DFT results

PET-OMat-S (machine-learned potential) run on WMoIrRu (Pmmm) finished: minimum optical phonon frequency ω_min at the Γ point (imaginary modes negative) = 99.30 cm⁻¹
MACE-MPA-0+D3(BJ) (machine-learned potential) run on ZnAl2SnN4 (I-4) finished: atomic volume = 12 Å^3/atom
LAK run on La2Ni2GeP (P-6m2) finished: atomic volume = 21 Å^3/atom
DFT-LDA run on Pt2CuZn (Cmmm) finished: density of states N(E) averaged over approximately E_F ± 0.2 eV = 0.389 states/eV per atom, mean magnitude of the group velocity on the Fermi surface = 6.618 10⁵ m/s